Simulation summary

When triclinic Sn$_{2}$B$_{2}$O$_{5}$ (space group No. 1) is calculated with DFT (r2SCAN), the calculated band gap of the nonpolar reference structure is 2.93 eV.

When cubic Sr$_{2}$MnTiO$_{6}$ (space group No. 225) (evaluated at temperature T = 300 K) is calculated with r²SCAN+U, the phonon frequency below which 50% of the heat is carried for a grain size of 100 nm is 179 cm-1 and the phonon frequency below which 90% of the heat is carried for a grain size of 100 nm is 379 cm-1.

When orthorhombic AgAuF$_{4}$ (silver tetrafluoroaurate) (space group No. 70) is calculated with DFT (r2SCAN), the average phonon frequency of the Ag atoms is 77 cm-1, the average phonon frequency of the Au atoms is 142 cm-1 and the average phonon frequency of the F atoms is 293 cm-1.

We ran DFT (r2SCAN) on tetragonal SrMn$_{2}$P$_{2}$ (space group No. 139) (evaluated at temperature T = 600 K) and found that its phonon frequency below which 50% of the heat is carried for a grain size of 100 nm is 77 cm-1 and its phonon frequency below which 90% of the heat is carried for a grain size of 100 nm is 172 cm-1.

When monoclinic Sn$_{2}$WO$_{5}$ (space group No. 14) (evaluated at temperature T = 600 K) is calculated with r²SCAN+rVV10, the v$_{median}$ of heat carriers along the axis of smallest κ is 1.3 km s⁻¹ and the median τ of heat-carrying phonons along the direction of lowest κ is 5.5 ps.

We ran r²SCAN+rVV10 on rhombohedral RbBiS$_{2}$ (space group No. 166) and found that its averaged Rb self-IFC is 38 N/m, its averaged Bi self-IFC is 89 N/m and its averaged S self-IFC is 71 N/m.

We ran r²SCAN and r²SCAN+rVV10 on orthorhombic MoO$_{2}$F$_{2}$ (molybdenum difluoride dioxide) (space group No. 26) (remark: has imaginary modes) and found that its highest LO frequency of the IR-active modes is 1030 cm-1.

When orthorhombic Sr$_{2}$ZnS$_{3}$ (space group No. 62) is calculated with DFT (r2SCAN), the percent change in lattice parameter a per 1% change in volume is 0.38, the percent change in lattice parameter b per 1% change in volume is 0.29 and the Δc/c$_{0}$ in percent at a ΔV/V$_{0}$ of 1% is 0.34.

We ran r²SCAN+U + spin-orbit coupling on positive charge carriers (holes) in hexagonal perovskite barium nickelate and found that its Seebeck coefficient S at T = 900 K and doping concentration 1e+18 cm⁻³ is 886 μV K⁻¹, its Seebeck coefficient S at T = 900 K and doping concentration 1e+19 cm⁻³ is 688 μV K⁻¹, its Seebeck coefficient S at T = 900 K and doping concentration 1e+20 cm⁻³ is 489 μV K⁻¹ and its Seebeck coefficient S at T = 900 K and doping concentration 1e+21 cm⁻³ is 293 μV K⁻¹.

When monoclinic FeTa$_{2}$S$_{6}$ (space group No. 8) is calculated with r²SCAN+rVV10 and r²SCAN, the elastic stiffness C44 is 9.7 GPa, the elastic stiffness C55 is 12.6 GPa, the elastic stiffness C66 is 60.6 GPa, the elastic stiffness C15 is -2.1 GPa, the elastic stiffness C25 is 2.5 GPa and the elastic stiffness C35 is 0.1 GPa.

When Ag2MgGeS4 (space group I-4) is calculated with DFT (r2SCAN), the largest linear electro-optic coefficient is 2.92 pm/V, the largest EO figure of merit n³r is 39.9 pm/V and the maximum electro-optic figure of merit n³r/ε (ε along the field) is 4.89 pm/V.

When rhombohedral CoPdF$_{6}$ (space group No. 148) (evaluated at temperature T = 300 K) is calculated with r²SCAN+U, the phononic part of the thermal conductivity is 11 W/m·K, the lattice thermal conductivity κ$_{pure}$ of isotopically pure material is 11 W/m·K, the lattice thermal conductivity including grain-boundary scattering (100 nm grains) is 7.3 W/m·K, the lattice thermal diffusivity is 3.7 mm²/s, the constant-volume volumetric heat capacity ρc_v is 2.82 MJ/(m³ K) and the heat-capacity-weighted relative anharmonic linewidth (% of phonon frequency) is 2.1.

We ran DFT (r2SCAN) on monoclinic Ba(O$_{2}$)$_{2}$ (barium superoxide) (space group No. 15) (remark: has imaginary modes; may be too low, without LO-TO splitting) and found that its phonon cutoff frequency is 1260 cm-1.

When HfB2O5 (space group P21/c) (at 300 K) is calculated with DFT (r2SCAN), the phonon thermal conductivity in the a direction inside one 100 nm grain is 6.2 W/m·K, the intragrain lattice thermal conductivity along b for a grain size of 100 nm is 6.1 W/m·K and the phonon thermal conductivity in the c direction inside one 100 nm grain is 6.0 W/m·K.

We ran HSE06 + spin-orbit coupling on α-NaFeO2-type SrHfN$_{2}$ and found that its carrier concentration n = p in the undoped material at 600 K is 7.3e+14 cm⁻³ and its carrier concentration n = p in the undoped material at 900 K is 6e+16 cm⁻³.

We ran PBEsol+U on monoclinic Mn$_{2}$FeReO$_{6}$ (space group No. 14) and found that its strongest infrared line wavenumber is 523 cm-1, its maximum IR mode intensity is 1403 km/mol, its total infrared absorption intensity is 11472 km/mol and its highest LO frequency of the IR-active modes is 666 cm-1.